Simulation summary

r2SCAN predicts that amorphous tantalum silicon hafnium aluminum oxide (Si/(Ta+Si+Hf+Al) = 0.23, Hf/(Ta+Si+Hf+Al) = 0.2, Al/(Ta+Si+Hf+Al) = 0.09) (remark: a learned potential made the glass) has a static dielectric constant of 12.068. r2SCAN predicts that amorphous aluminum boron magnesium oxide (B/(Al+B+Mg) = 0.37, Mg/(Al+B+Mg) = 0.22) (remark: a learned potential made the glass) has a static dielectric constant of 6.748. r2SCAN gives amorphous hafnium zirconium aluminum oxide (Zr/(Hf+Zr+Al) = 0.22, Al/(Hf+Zr+Al) = 0.07) (remark: a learned potential made the glass) a static dielectric constant of 20.214. r2SCAN predicts that amorphous zirconium barium titanium oxide (Ba/(Zr+Ba+Ti) = 0.19, Ti/(Zr+Ba+Ti) = 0.16) (remark: a learned potential made the glass) has a static dielectric constant of 21.202.